DFT results

| Compound | Space group | Method | Result |
|---|---|---|---|
| FeCa2H6 | Fm-3m, #225 | hybrid DFT (HSE06) | computed smallest direct gap 3.91 eV; computed SOC-corrected band gap 3.89 eV |
| C5H4NO3PSn | P21/c, #14 | r²SCAN+rVV10 | elastic modulus c11 31.1 GPa; elastic modulus c12 2.7 GPa; elastic modulus c13 0.8 GPa; elastic modulus c22 12.6 GPa; elastic modulus c23 3.9 GPa; elastic modulus c33 8.3 GPa |
| NiSrAsH | P4/nmm, #129 | DFT (r2SCAN) | unscreened free-carrier plasma energy ħω_p 3.87 eV; minimum unscreened plasma energy over polarizations 0.70 eV; lowest plasmon frequency 1.34 eV; width of the transparency window above the plasmon 0.00 eV; opaque-surface solar absorptance α_sol 60 %; visible transmittance T_vis at a film thickness of 10 nm 56 % |
| AgPd6As | C2/m, #12 | DFT (r2SCAN) | interband part of Im ε(ω) at a photon energy of 0.5 eV 80; interband part of Im ε(ω) at a photon energy of 0.75 eV 49; interband part of Im ε(ω) at a photon energy of 1 eV 38; interband part of Im ε(ω) at a photon energy of 1.25 eV 31; interband part of Im ε(ω) at a photon energy of 1.5 eV 24; interband part of Im ε(ω) at a photon energy of 2 eV 16 |
| Ni2CoScC | P4/mmm, #123 | r²SCAN + SOC | Ni orbital moment for magnetization along the a axis 0.008 Bohr magnetons; C orbital moment for magnetization along the a axis 0.003 Bohr magnetons |
| Al2CuIr2NiZr2 | P-4m2, #115 | DFT (r2SCAN) | electric field gradient V_zz at Al -0.14 ×10²¹ V/m²; EFG asymmetry (Al) 0.91; Al quadrupolar coupling magnitude 0.511 MHz; highest nuclear quadrupole resonance frequency of aluminum 0.137 MHz |
| ZnNi16Ca2 | R3m, #160 | DFT (r2SCAN) | product of resistivity and electron mean free path along the least favourable axis 17.3 ×10⁻¹⁶ Ω m²; spin polarization P of the electric current 63 % |
| NpTl2Cl4F2 | C2/m, #12 | hybrid DFT (HSE06) | computed smallest direct gap 3.54 eV |